Computed values

[TM] MgCd7Te8 in I-42m (remark: doubtful: it includes the strain energy of another functional's geometry): formation enthalpy = -0.39 eV per atom